Task: estimate the HISS result for a Bi dopant on a La site (Bi(La)) in A-type La₂O₃ (μ_tot(q = -1) = 1 μB, μ_tot(q = -2) = 0 μB) (remark: one charge is never the lowest (negative U); the same atoms are lower as another defect).
Answer: mass-weighted structural difference ΔQ = (Σ mi ΔR_i²)^½ between charge states -1 and -2 4.58 amu^½ Å and maximum ionic displacement between the -1 and -2 charge states 0.31 Å

Q: What does ωB97M-V//ωB97X-D3(BJ) give for the gas-phase dissociation CrCpF⁺ → CrCp⁺ + F (remark: not checked against measurements)?
A: The energy of dissociation at 0 K is 4.83 eV.

Q: What does r2SCAN+rVV10//rev-vdW-DF2 give for the N₂H₄* → 2 NH₂* step on Mo(321) bearing an adlayer of 9.0 CO/nm² (lateral cell area: 1.11 nm²) (remark: the same calculation in rev-vdW-DF2 missed its lab check on clean surfaces' barriers; the layer rearranges into a lower form than its reference; the layer has a lower arrangement that the search missed; counts from the reactant's rearranged layer; the search may have missed a lower arrangement of the layer)?
A: The reaction barrier measured from the adsorbed reactant is 0.51 eV.

Q: What does r2SCAN ΔSCF give for a Si–Si defect pair (Si(B)–Si(B)) in c-BN (charge 0, atom: N with 2 B at 1.48 Å and 2 Si at 1.74 Å, 1.7 Å from the defect) (remark: such values missed their lab check)?
A: The N 1s core-level shift relative to the perfect crystal is -0.94 eV, the initial-state component of the nitrogen 1s XPS chemical shift, referenced to the defect-free host is -0.72 eV and the final-state contribution to the N 1s core-level shift relative to the perfect crystal is -0.22 eV.

Task: estimate the r²SCAN result for Cd_Al at the P core of the 30° Shockley partial dislocation in aluminum phosphide (AlP) in F-43m (Burgers vector 1/6⟨112⟩, line along ⟨110⟩, glide plane (111), core structure: glide set, with its core atoms paired along the line, one defect per 15.5 Å of line) (remark: this method missed its lab check in Si; the clean dislocation would itself be charged; includes the potential of a charged line, which depends on the cell).
Answer: binding energy to the dislocation in charge state -1 (positive = attractive) 0.63 eV

Task: estimate the LDA result for perovskite CaTiO3 with 6 Sr for Ca and 6 Zr for Ti in 8 formula units (one quasi-random cell, stress-free, space group P1, pseudocubic axes a ≤ b ≤ c) (remark: not checked against measurements).
Answer: lattice parameter a 3.971 Å, b lattice parameter 3.982 Å, c-axis lattice constant 4.015 Å and V_cell/Z 63.48 Å3

Q: What does r2SCAN ΔSCF on r2SCAN+rVV10 geometries give for an F atom (bonded to Xe) of intact adsorbed XeF2 on amorphous HfO2 with 6.7 F per nm² (coverage 0.84 per nm²) (remark: not checked against measurements; one small patch, and a learned potential made the glass; the surface is metastable, as it has a lower form; at best metastable, as a reacted form is lower)?
A: The initial-state component of the F 1s binding energy shift with respect to F bound to Xe in gaseous XeF₂ is 1.77 eV.

Q: What does optB88-vdW on rev-vdW-DF2 geometries give for an ordered monolayer of the phosphonic acid C12H24F3O3P (R-PO(OH)2 → RPO3H* + H*, R = 12,12,12-trifluorododecyl, H* on a surface anion) on clean AlN(10-10) surface (packing density 3.24 molecules/nm², 1 per supercell) (remark: this kind of calculation missed its lab check; such changes were mostly too negative; protons moved, so the layer isn't quite the equation's product)?
A: The Φ_coated − Φ_uncoated (step in E_vac at zero band bending) is 1.53 eV.